DFT-LDA gives InZn$_2$AgS$_4$ in #121 a ρ of 4.83 g cm⁻³ and an energy above the lowest-energy combination of other phases of 15 meV atom⁻¹.
r²SCAN+rVV10 gives AgInSiSe4 in I-4 a ρ of 5.29 g cm⁻³, an energy above the lowest-energy combination of other phases of -3 meV atom⁻¹ and a cohesive energy per atom of 3.57 eV/atom.
r²SCAN gives SrGa$_2$O$_4$ (strontium gallate) in #62 a ρ of 6.26 g cm⁻³, an energy above the lowest-energy combination of other phases of 95 meV atom⁻¹ and a cohesive energy per atom of 5.02 eV/atom.
r²SCAN+rVV10 predicts that Tm$_3$P$_2$ in #164 has a ρ of 7.86 g cm⁻³, an energy above the lowest-energy combination of other phases of 46 meV atom⁻¹ and a total DOS at the Fermi energy of 0.35 per eV per atom.
r²SCAN predicts that orthorhombic perovskite sodium tantalate in #62 (spin-restricted) has a ρ of 7.15 g cm⁻³ and a cohesive energy per atom of 6.41 eV/atom. As measured, NaTaO3 (Pnma) has a density of 7.127 g/cm³ (single crystal).
r²SCAN+rVV10 predicts that RbSbSe$_2$ in #15 has a ρ of 4.28 g cm⁻³, an energy above the lowest-energy combination of other phases of 20 meV atom⁻¹ and a cohesive energy per atom of 3.06 eV/atom.
r²SCAN+rVV10 gives K2ZnGeTe4 in I-42m a ρ of 4.81 g cm⁻³, an energy above the lowest-energy combination of other phases of -15 meV atom⁻¹ and a cohesive energy per atom of 2.92 eV/atom.
r²SCAN predicts that A15 trimolybdenum silicide has a ρ of 9.00 g cm⁻³, an energy above the lowest-energy combination of other phases of -63 meV atom⁻¹, a cohesive energy per atom of 5.72 eV/atom and a total DOS at the Fermi energy of 0.44 per eV per atom. Experiment gives it a density of 8.97 g/cm³ (A15, X-ray).
r²SCAN gives cubic SrF2 in Fm-3m (no spin) a ρ of 4.30 g cm⁻³ and a cohesive energy per atom of 5.42 eV/atom. As measured, SrF2 (Fm-3m) has a density of 4.21 g/cm³ and a cohesive energy of 1534 kJ/mol (atomization energy of the solid, per formula unit).
r²SCAN0 gives BiMg8Sc15O32 in R-3m (no spin) a ρ of 3.92 g cm⁻³.
r²SCAN+U gives VCu$_8$Sr$_7$O$_{16}$ in #44 a ρ of 5.75 g cm⁻³, an energy above the lowest-energy combination of other phases of 143 meV atom⁻¹ and a total DOS at the Fermi energy of 0.12 per eV per atom.
r²SCAN predicts that Sn$_2$Mn$_3$Cu$_3$Li$_4$O$_{16}$ in #8 has a ρ of 5.20 g cm⁻³, an energy above the lowest-energy combination of other phases of 41 meV atom⁻¹, a cohesive energy per atom of 4.56 eV/atom and a total DOS at the Fermi energy of 0.12 per eV per atom.
r²SCAN predicts that CsCl-type GdCd in Pm-3m has a ρ of 8.44 g cm⁻³, an energy above the lowest-energy combination of other phases of -22 meV atom⁻¹, a cohesive energy per atom of 2.91 eV/atom and a total DOS at the Fermi energy of 0.57 per eV per atom.
r²SCAN predicts that Ir$_2$Ho$_2$Si in #71 has a ρ of 12.76 g cm⁻³, an energy above the lowest-energy combination of other phases of 55 meV atom⁻¹ and a total DOS at the Fermi energy of 0.66 per eV per atom.
r²SCAN gives Ta$_{44}$LuB$_{90}$ in #12 (spin-restricted) a ρ of 12.26 g cm⁻³, a cohesive energy per atom of 7.44 eV/atom and a total DOS at the Fermi energy of 0.295 per eV per atom.
r²SCAN gives ZrHf$_2$Si$_2$ in #26 a ρ of 9.20 g cm⁻³, an energy above the lowest-energy combination of other phases of 1 meV atom⁻¹, a cohesive energy per atom of 6.43 eV/atom and a total DOS at the Fermi energy of 0.68 per eV per atom.
r²SCAN gives InLiGe$_2$O$_6$ in #15 a ρ of 4.98 g cm⁻³, an energy above the lowest-energy combination of other phases of 5 meV atom⁻¹ and a cohesive energy per atom of 4.80 eV/atom.
r²SCAN+rVV10 predicts that Y$_2$SiTe in #166 has a ρ of 5.07 g cm⁻³, an energy above the lowest-energy combination of other phases of 15 meV atom⁻¹, a cohesive energy per atom of 5.31 eV/atom and a total DOS at the Fermi energy of 0.12 per eV per atom.
r²SCAN+rVV10 gives CuRhCa in #62 a ρ of 6.40 g cm⁻³, an energy above the lowest-energy combination of other phases of 195 meV atom⁻¹, a cohesive energy per atom of 4.19 eV/atom and a total DOS at the Fermi energy of 0.58 per eV per atom.
r²SCAN+rVV10 gives Sc$_8$Te$_3$ in #12 a ρ of 4.71 g cm⁻³, an energy above the lowest-energy combination of other phases of -4 meV atom⁻¹, a cohesive energy per atom of 4.53 eV/atom and a total DOS at the Fermi energy of 0.69 per eV per atom.
r²SCAN gives CuFeIrS4 in Imma a ρ of 6.33 g cm⁻³, an energy above the lowest-energy combination of other phases of 57 meV atom⁻¹, a cohesive energy per atom of 4.40 eV/atom and a total DOS at the Fermi energy of 0.19 per eV per atom.
r²SCAN predicts that CsCl-type CdTm in #221 has a ρ of 9.47 g cm⁻³, an energy above the lowest-energy combination of other phases of -68 meV atom⁻¹ and a total DOS at the Fermi energy of 0.67 per eV per atom.
r²SCAN predicts that NiCo$_4$La in #187 has a ρ of 8.27 g cm⁻³, an energy above the lowest-energy combination of other phases of 107 meV atom⁻¹, a cohesive energy per atom of 4.56 eV/atom and a total DOS at the Fermi energy of 0.70 per eV per atom.
r²SCAN+D4 predicts that Bi$_2$LuO$_4$Cl in #123 has a ρ of 8.86 g cm⁻³ and an energy above the lowest-energy combination of other phases of -60 meV atom⁻¹.
r²SCAN+rVV10 predicts that orthorhombic Ba4AsBr5 in Immm, #71 has a ρ of 4.29 g cm⁻³, an energy above the lowest-energy combination of other phases of 50 meV atom⁻¹ and a cohesive energy per atom of 4.18 eV/atom.
r²SCAN+rVV10 gives VLaGe$_3$ in #194 a ρ of 6.95 g cm⁻³, an energy above the lowest-energy combination of other phases of -51 meV atom⁻¹, a cohesive energy per atom of 4.93 eV/atom and a total DOS at the Fermi energy of 0.13 per eV per atom.
r²SCAN gives Ti4N3 in R-3m a ρ of 5.19 g cm⁻³, an energy above the lowest-energy combination of other phases of 21 meV atom⁻¹, a cohesive energy per atom of 6.48 eV/atom and a total DOS at the Fermi energy of 0.50 per eV per atom.
rev-vdW-DF2 gives SnZnF$_4$ in #5 a ρ of 4.90 g cm⁻³ and an energy above the lowest-energy combination of other phases of 33 meV atom⁻¹.
r²SCAN gives IrGeAs in #14 a ρ of 11.03 g cm⁻³, an energy above the lowest-energy combination of other phases of 6 meV atom⁻¹, a cohesive energy per atom of 5.03 eV/atom and a total DOS at the Fermi energy of 0.03 per eV per atom.
r²SCAN gives InPdSc$_2$ in #123 a ρ of 6.39 g cm⁻³, an energy above the lowest-energy combination of other phases of 29 meV atom⁻¹, a cohesive energy per atom of 4.36 eV/atom and a total DOS at the Fermi energy of 0.60 per eV per atom.
r²SCAN+rVV10 gives Ga$_3$Ba$_3$N$_5$ in #15 a ρ of 6.07 g cm⁻³, an energy above the lowest-energy combination of other phases of 12 meV atom⁻¹ and a cohesive energy per atom of 4.38 eV/atom. As measured, Ga3Ba3N5 (C2/c) has a density of 6.004 g/cm³ (monoclinic, calculated from X-ray cell).
r²SCAN predicts that ZnCu$_2$GeTe$_2$S$_2$ in #5 has a ρ of 5.39 g cm⁻³, an energy above the lowest-energy combination of other phases of 58 meV atom⁻¹ and a cohesive energy per atom of 3.30 eV/atom.